r2SCAN shifted to the HSE06 gap gives Li2PuF8 [#12] a refractive index at 589 nm at 31° to the c axis of 1.78, a n_b(589 nm) of 1.81 and a 589 nm refractive index along an indicatrix axis inclined at 14° to a of 1.85.
r2SCAN+rVV10 predicts that NaAc2US6 [R3] has an electron density-of-states effective mass of 12 m_e, an electron effective density of states (Nc) at 300 K of 1.1e+21 cm⁻³, an energy of the next same-spin conduction band above the lowest conduction band of 0.02 eV, a hole density-of-states effective mass of 26 m_e, a N_V (300 K) of 3.4e+21 cm⁻³ and an E(VB) − E(VB−1) in the spin channel of the valence-band maximum of 0.65 eV.
r2SCAN+rVV10 predicts that Na3PmDy2Te6 [#12] has a closest Dy–Te contact distance of 3.08 Å, a closest Pm–Te contact distance of 3.14 Å and a closest Na–Te contact distance of 3.18 Å.
r2SCAN+rVV10 gives C15H18N2O2 [#2] a mean Bader effective charge Q_B of C of 0.20 e, a mean Bader effective charge Q_B of H of 0.13 e, a mean Bader effective charge Q_B of O of -1.29 e and a mean Bader effective charge Q_B of N of -1.37 e.
HSE06 gives C2H5LiO2 [#61] a calculated smallest direct gap of 6.79 eV and a calculated band gap with SOC of 6.69 eV.
r2SCAN gives La2Ni4IrGe3 [#115] a magnetization of 0.053 T and a spin polarization at E_F of -17 %.
r2SCAN gives Sr2MgAg3 [#69] a L* (CIELAB colour) of 88, a CIELAB red-green coordinate a* of -2, a CIELAB b* of 4 and a chroma in the CIE L*a*b* colour space of 4.
r2SCAN predicts that PaPu2O8 [P1] has a net spin moment of 0.45 μB per atom.